Computed values

[r²SCAN+rVV10] GaCr3O4(OH)4 (R3m): theoretical density = 4.31 g/cc, E_compound − E_competing phases = 25 meV/atom, energy of cohesion = 4.81 eV per atom
[r²SCAN+rVV10] TlFeO2 (I-42d): theoretical density = 7.54 g/cc, energy of cohesion = 4.58 eV per atom
[r2SCAN] CaAlSnN3 (R3m): theoretical density = 5.12 g/cc, energy of cohesion = 4.74 eV per atom
[r²SCAN+rVV10] NaBO2 (Cmc21): theoretical density = 2.19 g/cc, E_compound − E_competing phases = 57 meV/atom, energy of cohesion = 5.69 eV per atom [observed: NaBO2 (R-3c): density = 2464 kg/m³ (298 K)]
[r²SCAN+rVV10] Lu2PtCO2 (Immm): theoretical density = 11.46 g/cc, E_compound − E_competing phases = 196 meV/atom, energy of cohesion = 7.12 eV per atom, D(E_F) = 0.13 per eV per atom
[BEEF-vdW] YbGaAl (P63mc): theoretical density = 7.04 g/cc, D(E_F) = 0.43 per eV per atom
[r2SCAN] CaZr2S4 (C2/m): theoretical density = 3.78 g/cc, E_compound − E_competing phases = 43 meV/atom, energy of cohesion = 5.60 eV per atom, D(E_F) = 0.42 per eV per atom
[r2SCAN] K3TaSe4 (I-43m): theoretical density = 3.92 g/cc, E_compound − E_competing phases = 14 meV/atom, energy of cohesion = 3.90 eV per atom
[r²SCAN+rVV10] MgSb2O4 (P42/mbc): theoretical density = 5.22 g/cc, E_compound − E_competing phases = -43 meV/atom, energy of cohesion = 4.64 eV per atom [observed: density = 5.09 g/cm³]
[r2SCAN] LiCl (lithium chloride) (Pm-3n): theoretical density = 1.38 g/cc, E_compound − E_competing phases = 53 meV/atom, energy of cohesion = 3.45 eV per atom [observed: LiCl (Fm-3m): density = 2.1 g/cm³ (given as relative density); LiCl (NaCl structure, Fm-3m): cohesive energy = 3.42 eV per atom]
[rev-vdW-DF2] KPtSc2Te6 (R-3m): theoretical density = 6.28 g/cc, E_compound − E_competing phases = 16 meV/atom, D(E_F) = 0.25 per eV per atom
[r2SCAN] ordered Cs0.5Li0.5N3 (I-42d): theoretical density = 2.46 g/cc, E_compound − E_competing phases = 27 meV/atom, energy of cohesion = 4.05 eV per atom
[r²SCAN+rVV10] Ga7Sb5Se2I2 (Imm2): theoretical density = 5.21 g/cc, E_compound − E_competing phases = 26 meV/atom, energy of cohesion = 3.06 eV per atom
[r2SCAN] Li2Sm2CuAs3 (P63mc): theoretical density = 6.01 g/cc, E_compound − E_competing phases = 25 meV/atom
[r²SCAN+rVV10] CaMgInP2 (R-3m): theoretical density = 3.48 g/cc, energy of cohesion = 3.70 eV per atom
[r²SCAN+rVV10] Sr2PtZnGe2 (P-6m2): theoretical density = 6.68 g/cc, E_compound − E_competing phases = 54 meV/atom, energy of cohesion = 4.05 eV per atom, D(E_F) = 0.69 per eV per atom
[r2SCAN] HfNbMo4 (P4mm): theoretical density = 10.81 g/cc, E_compound − E_competing phases = 72 meV/atom, energy of cohesion = 5.95 eV per atom, D(E_F) = 0.68 per eV per atom
[r2SCAN] YBi3O6 (Pmn21): theoretical density = 8.03 g/cc, E_compound − E_competing phases = 78 meV/atom, energy of cohesion = 4.67 eV per atom
[r²SCAN+rVV10] RbZn2Sb2 (I4/mmm): theoretical density = 5.42 g/cc, E_compound − E_competing phases = -8 meV/atom, energy of cohesion = 2.29 eV per atom, D(E_F) = 0.20 per eV per atom
[r2SCAN] CaPaPt4 (I4mm): theoretical density = 15.01 g/cc, E_compound − E_competing phases = 116 meV/atom, energy of cohesion = 6.17 eV per atom, D(E_F) = 0.36 per eV per atom
[r²SCAN+rVV10] delafossite AgTaN2: theoretical density = 9.87 g/cc, E_compound − E_competing phases = 223 meV/atom, energy of cohesion = 5.90 eV per atom
[r²SCAN+rVV10] PtSnSe (Pmn21): theoretical density = 10.08 g/cc, E_compound − E_competing phases = 25 meV/atom, energy of cohesion = 4.68 eV per atom, D(E_F) = 0.06 per eV per atom
[r2SCAN] Dy2O2Te (I4/mmm): theoretical density = 8.44 g/cc, E_compound − E_competing phases = -125 meV/atom
[PBEsol] calcite-type aluminum orthoborate: theoretical density = 3.59 g/cc
[PBE] Na5SnSb4 (P4/m): theoretical density = 4.53 g/cc, E_compound − E_competing phases = 42 meV/atom, energy of cohesion = 2.23 eV per atom, D(E_F) = 0.41 per eV per atom
[PBEsol] ScS (scandium monosulfide) (P63/mmc): theoretical density = 3.71 g/cc, D(E_F) = 0.43 per eV per atom [observed: ScS (Fm-3m): density = 3.66 g/cm³ (x-ray)]
[r²SCAN+U] Tl3FeF6 (Fm-3m): theoretical density = 7.01 g/cc, E_compound − E_competing phases = 33 meV/atom
[r2SCAN] Li7Ge2VO10 (Cm): theoretical density = 3.21 g/cc, E_compound − E_competing phases = 14 meV/atom, energy of cohesion = 4.88 eV per atom
[r²SCAN+rVV10] chalcopyrite silver aluminum selenide: theoretical density = 5.01 g/cc, E_compound − E_competing phases = -39 meV/atom, energy of cohesion = 3.79 eV per atom [observed: density = 5.07 g/cm³ (chalcopyrite, X-ray)]
[r2SCAN] YZnGe (P63/mmc): theoretical density = 6.24 g/cc, E_compound − E_competing phases = -68 meV/atom, energy of cohesion = 3.93 eV per atom, D(E_F) = 0.18 per eV per atom
[r2SCAN] AgZnScS3 (R3m): theoretical density = 4.11 g/cc, E_compound − E_competing phases = 12 meV/atom, energy of cohesion = 4.14 eV per atom
[r2SCAN] PdPtP4 (P21/c): theoretical density = 7.50 g/cc, E_compound − E_competing phases = 31 meV/atom, energy of cohesion = 4.50 eV per atom